{"formula": "Lu2Si2O7", "sg": "C2/m", "case": "at 4 GPa", "xc": "r2SCAN", "remark": "without LO-TO splitting", "highest zone-center phonon [cm⁻¹]": 1125}
{"formula": "nickel metavanadate", "sg": "C2/m", "xc": "MACE-MPA-0 (machine-learned potential)", "remark": "without LO-TO splitting", "highest zone-center phonon [cm⁻¹]": 976}
{"formula": "In4SbP3", "sg": "Cm", "xc": "SevenNet-0 (machine-learned potential)", "remark": "without LO-TO splitting", "highest zone-center phonon [cm⁻¹]": 286}
{"formula": "Cu5In", "sg": "C2/m", "xc": "r2SCAN", "remark": "without LO-TO splitting", "highest zone-center phonon [cm⁻¹]": 233}
{"formula": "Ru2Al2Ge", "sg": "P-3m1", "case": "fixed Co2Al2Ge cell", "xc": "r2SCAN", "remark": "without LO-TO splitting", "highest zone-center phonon [cm⁻¹]": 466}
{"formula": "B6P2AsSb3", "sg": "P3m1", "case": "(10-10) plane strained biaxially by -2.4%", "xc": "r2SCAN", "remark": "without LO-TO splitting", "highest zone-center phonon [cm⁻¹]": 795}
{"formula": "InGeS3", "sg": "C2/m", "case": "biaxially strained by -3% in the (001) plane, cell otherwise fixed", "xc": "rVV10", "remark": "without LO-TO splitting", "highest zone-center phonon [cm⁻¹]": 411}
{"formula": "GaAsS4", "sg": "I-4", "xc": "r2SCAN", "remark": "without LO-TO splitting", "highest zone-center phonon [cm⁻¹]": 411}
{"formula": "TiNiIn", "sg": "P63/mmc", "xc": "PBEsol", "remark": "without LO-TO splitting", "highest zone-center phonon [cm⁻¹]": 289}
{"formula": "Y2ErAuZn2", "sg": "P-3m1", "xc": "PET-OMat-S (machine-learned potential)", "remark": "without LO-TO splitting", "highest zone-center phonon [cm⁻¹]": 159}
{"formula": "Ta2Ru", "sg": "I4/mmm", "xc": "PBEsol", "remark": "without LO-TO splitting", "highest zone-center phonon [cm⁻¹]": 204}
{"formula": "Lu2CrO6", "sg": "I-42m", "case": "applied [110]–[001] shear of +1.5%", "xc": "PBEsol", "remark": "without LO-TO splitting", "highest zone-center phonon [cm⁻¹]": 967}